Computed values

Compound; Symmetry; Functional; Volume [Å³/atom]
VTiFe2O6; P1, No. 1; r2SCAN+U; 10.5